We ran TASK on a Si dangling bond (backed by three Si, a centre of the Pb family) with added S near the interface of SiO2 on Si(001) (model 3) (0.9 Å into the Si from interface 1) (remark: one site in one model; one charge is only metastable; a lower structure may be missing; the passivant also bonds to other atoms; its rebonding leaves an atom further out short of a bond; the same calculation in HSE06 missed its lab check) and found that its energy of the +1/0 charge transition level above the valence-band maximum of silicon is -0.09 eV and its energy of the 0/-1 charge transition level above the valence-band maximum of silicon is 1.06 eV.

We ran r²SCAN on interstitial H near the interface of Al2O3 on Si(001) (0.8 Å into the amorphous Al2O3 from interface 2, the lower (001) face of Si against Al2O3, bonded to 1 O at charge +1, bonded to 1 Si at charge -1) (remark: one site in one model; one charge is only metastable; the defect moves or rebonds away from this site; its depth differs with its charge; the same calculation in HSE06 missed its lab check) and found that its energy of the 0/-1 charge transition level above the valence-band maximum of silicon is -1.08 eV.

When an O vacancy near the interfaces of HfO2 over SiO2 on Si(001) (1.7 Å into amorphous SiO2 from interface 3 (second SiO2/HfO2 interface), site bonded to 2 Si) is calculated with TASK (remark: one site in one model; one charge is only metastable; not converged with the cell's size; the same calculation in HSE06 missed its lab check), the energy of the +2/0 charge transition level above the valence-band maximum of silicon is -0.22 eV.

When a regular Si-Si bond with an added N atom near the Si4O5N2/Si(001) interface (within non-crystalline Si4O5N2, 0.1 Å from interface no. 2) is calculated with HISS (remark: one site in one model; the defect moves or rebonds away from this site; the same calculation in HSE06 missed its lab check), the energy of the +1/0 charge transition level above the valence-band maximum of silicon is 0.47 eV and the energy of the 0/-1 charge transition level above the valence-band maximum of silicon is 0.87 eV.